At the r2SCAN meta-GGA level, Pd_i in amorphous Ta39Al14N47 (relaxed from the largest voids, mean over sites) (remark: this method missed its lab check; a learned potential made the glass; other atoms move most in some hops; single hops understate the barrier to diffusion) shows a barrier of the easiest single hop of 1.22 eV and a solution energy at the easiest hop's saddle (against bulk Pd) of 2.15 eV.
According to HSE06 hybrid DFT, a zinc-for-silicon substitution (Zn_Si) in 3C-SiC (3C polytype, charge 0, spin 1, about C3v symmetry, nucleus: C with 4 Si at 1.89 to 1.90 Å, 2.96 Å from the atom with the most spin, mean of 6 alike) has an isotropic ¹³C hyperfine coupling a of 5.66 MHz, an axial ¹³C hyperfine coupling b (A∥ = a + 2b) of 2.60 MHz, a net spin on the atom (in its Voronoi cell) of 0.046 electrons, a net s spin on the atom (in its PAW sphere) of 0.002 electrons and a net p spin on the atom (in its PAW sphere) of 0.028 electrons.